Simulation summary

compound & case & functional & remark & result \\
\hline
P21/c monoclinic phase of HfO$_2$ with Ba dopants at 3.12% of cation sites and charge-neutralizing O vacancies at 1.56% of sites & clamped to the polar phase's (111) plane at +2% biaxial strain, in its own lowest orientation, one quasi-random Hf31BaO63 cell & DFT (PBEsol) & not checked against measurements & mean static dielectric constant at fixed strain 19.4; static permittivity normal to the film at fixed strain, with its long axis at about 55° to the film's normal, its twofold axis at about 55° to the film's normal and the normal within its obtuse angle 20.6; mean optical dielectric constant 5.09; smallest principal component of the clamped static dielectric tensor 16.1; intermediate principal value of the clamped static dielectric tensor 20.9; maximum principal value of the clamped static dielectric tensor (constant strain) 21.3 \\
uncovered amorphous HfO$_2$ surface & reaction Hf* + WF6(g) → [1 W in Hf's place, with 2 F adsorbed]* + HfF4(g) at a top Hf atom (originally bonded to 5 O), 1.19 nm² cell & r2SCAN+rVV10 & not checked against measurements; one patch of a glass that a learned potential made & ΔE$_{rxn}$ of the conversion -2.63 eV \\
TiO$_2$:Zr (rutile, 1 Zr_Ti in 8 f.u.) & stress-free, space group C2/m, the ideal rutile cell's axes a ≤ b & DFT-LDA & the same calculation in r2SCAN+rVV10 missed its lab check; undoped rutile TiO2 comes out much too soft & soft TO mode frequency for E ∥ a 55 cm-1; ω$_{soft}$ (E ∥ b) 55 cm-1; ω$_{soft}$ (E ∥ c) 88 cm-1; fractional soft-mode contribution to ε$_{ion}$ along a 0.33; proportion of the ionic dielectric response along b arising from the soft phonon 0.33; soft-mode fraction of the ionic dielectric constant along c 0.50 \\
α-PbO$_2$-type TiO$_2$ with 1 Bi and 1 Ta both substituting for Ti per 8 formula units & lowest arrangement found, stress-free, space group P1 & r2SCAN+rVV10 & not checked against measurements; the α-PbO2-type cell is partly reconstructed; the α-PbO2-type cell's phonons weren't tested & mean distance between titanium and its coordinating neighbours 1.938 angstrom; CN_eff(Ti) 5.4; mean distance between tantalum and its coordinating neighbours 2.039 angstrom; CN_eff(Ta) 6.1; mean distance between bismuth and its coordinating neighbours 2.313 angstrom; CN_eff(Bi) 6.3 \\
Hf$_{0.5}$Zr$_{0.5}$O$_2$ in the orthorhombic Pbcn structure with 6.25% Ce substitution on the cation sublattice & clamped to the polar phase's (111) plane at +2% biaxial strain, in its own lowest orientation, one quasi-random Hf15Zr15Ce2O64 cell & HSE06 on r2SCAN+rVV10 geometries & not checked against measurements & relative energy (polar Pca2_1 film = 0) 19.2 meV per formula unit \\
native oxide of Co metal (wurtzite CoO(0001) model, 5.7 bridging OH groups per nm²) & reaction [C4H9S]* + HfCl4 → Cl* + [C4H9S]HfCl3 at a full inhibitor layer of butanethiol (bound by BuSH + OH* → C4H9S* + H2O; 5.7 per nm²), less one molecule per cell,, 1.40 nm² cell, gas at 10 Pa & transition-state theory on r2SCAN+rVV10 & not checked against measurements; from a constrained structure, not a true saddle; the constraint may raise the top; the products lie above the transition state; with estimated vibrations & log10 of the pre-exponential factor for the reaction from the adsorbed state in s⁻¹ at 250 °C 13.1; log10(k/s⁻¹) from the adsorbed state at 250 °C -0.1 \\
Pt(MeCp) adsorbed on Si-terminated PtSi(011) (axes b < a < c) & - & rev-vdW-DF2 & - & d(Pt_ads–Si_surf), shortest 2.33 angstrom; shortest Pt_ads–Pt_surf distance 2.76 angstrom; d(C_ads–Si_surf), shortest 1.98 angstrom; maximum C–C bond distance in the adsorbate 1.52 angstrom; d$_{max}$(Pt-C) within the adsorbate 2.30 angstrom \\
4H-carborundum & O interstitial next to the F interstitial ($\mathrm{O_{i}}$–$\mathrm{F_{i}}$), 4H polytype, charge -1, Cs symmetry, local vibrational mode: the only one, an asymmetric C-O-Si stretch & RPBE at r2SCAN's lattice & - & vibrational frequency in the harmonic approximation 1141 cm-1 \\
O_i near the a-Al$_2$O$_3$/a-InGaZnO$_4$ interface & 5.0 Å into the amorphous Al2O3 from interface 2, bonded to 2 Al + 1 O at charge 0, bonded to 3 Al at charge -2 & HSE06 hybrid DFT & one site in one model & net spin moment, q = -2 0.00 Bohr magnetons; O–Al bond length, the shortest bond of the O atom, in charge state -2 1.734 angstrom; intrinsic atomic orbital (IAO) partial charge of O in charge state -2 -0.92 e \\
gas-phase ion-pair formation e⁻ + Ni(allyl) → Ni⁻ + allyl⁺ + e⁻ & - & ωB97M-V//ωB97X-D3(BJ) & not checked against measurements & thermodynamic threshold energy at 0 K 8.96 eV \\
reaction Ir(Me-amd)(CO)* → Ir(Me-amd)* + CO* on Si-terminated IrSi(011) (axes b < a < c) & Me-amd: N,N'-dimethylacetamidinate & harmonic transition-state theory on rev-vdW-DF2 & this method missed its lab check on barriers & decadic logarithm of the forward rate coefficient in s⁻¹ at 200 °C -0.4; decadic logarithm of the forward rate coefficient in s⁻¹ at 300 °C 1.9; decadic logarithm of the forward rate coefficient in s⁻¹ at 400 °C 3.5; base-10 logarithm of the per-site reverse rate constant in s⁻¹ at 300 °C and unit coverages 7.6 \\
HexSH adsorbed on α-cristobalite SiO2(101) with 4.9 single silanols per nm² & coverage 0.61 per nm², intact & RPBE-D3//r2SCAN+rVV10 & the same calculation in r2SCAN+rVV10 missed its lab check & electronic adsorption energy ΔE$_{ads}$, exothermic negative -0.75 eV \\
ligand exchange reaction [WO$_2$Cl(OH)$_3$]²⁻ + Cl⁻ + H⁺ → [WO$_2$Cl$_2$(OH)$_2$]²⁻ + H$_2$O in water & - & PBE0-D3(BJ)/SMD//B3LYP-D4 with no outer waters and a literature proton hydration energy & not checked against measurements, and ωB97M-V/SMD's mean absolute error on binding constants is 8.1 log units & log10 equilibrium constant (25 °C) 12.4 \\
gas-phase reaction Al(CH2CHCH2)I2 → Al(CH2CHCH2)I + I & - & r2SCAN+rVV10//PBE0-D3(BJ) & not checked against measurements & reaction enthalpy at 298 K 301.9 kJ/mol \\
gas-phase dissociative electron attachment e⁻ + SiHEt2 → SiEt2 + H⁻ & - & r2SCAN-D4//ωB97X-D3(BJ) & not checked against measurements & thermodynamic threshold energy at 0 K 2.35 eV \\
SiH$_2$ on Si(100)-(2×1) with each dimer atom capped by a single Cl & coverage 0.85 per nm², intact & r2SCAN+rVV10 & not checked against measurements; at best metastable, as a reacted form is lower in r2SCAN+rVV10 & electronic adsorption energy ΔE$_{ads}$, exothermic negative -1.00 eV \\